Simulation summary

SiH2Te in #14 by r2SCAN+D4 → theoretical density 3.39 g/cm^3, energy relative to the most stable decomposition products 15 meV per atom
Gd2HfOs6 in #166 by r2SCAN → G-modulus 66 GPa, E 181 GPa
RbEuCl3 in #62 by HSE06 → calculated Eg 3.28 eV
BaPbP2S6 in #4 by r2SCAN+rVV10 → magnetization M 0.00 Bohr magnetons per atom